Computed values

HISS gives O interstitial near the m-HfO2(001)/a-SiO2 interface (within amorphous SiO2, 0.1 Å off interface 2, attached to 2 Si in charge state q = 0, to 2 Si in charge state q = -2) (remark: one site in one model; shallow levels aren't counted; includes a wider rearrangement of the stack; the defect moves or rebonds away from this site; its depth differs with its charge) a stable charge with the Fermi level at the VBM of monoclinic HfO2 of 0.00 e and a stable charge with the Fermi level at the CBM of monoclinic HfO2 of -2 e.